Simulation summary

LaMn2Ge2C in P4/mmm was studied in MACE-MPA-0 (machine-learned potential), where its bulk modulus K equals 101 GPa.
Within PET-OMat-S+D3(BJ) (machine-learned potential), ordered MgSe0.2Te0.8 in I-4 is found to have a bulk modulus K of 39 GPa.
MoZrN2 in Pnnm was studied in PET-MAD-S 1.6 (machine-learned potential), where its bulk modulus K equals 280 GPa.
Co3MoRu2 in P3m1 was studied in MACE-MPA-0 (machine-learned potential), where its bulk modulus K equals 235 GPa.
O8Ta3Ti in P2/m was studied in PET-OMat-S (machine-learned potential), where its bulk modulus K equals 221 GPa.
Br3RbSn in Pm-3m (P = 2 GPa) was studied in PET-OMat-S (machine-learned potential), where its bulk modulus K equals 27 GPa.
Within PBEsol, Mg in Fm-3m is found to have a bulk modulus K of 37 GPa. Measurements on Mg (P63/mmc) find a bulk modulus of 35.4 GPa (300 K).
Within PET-OMat-S (machine-learned potential), CdHg6Se3Te4 in R3m is found to have a bulk modulus K of 36 GPa.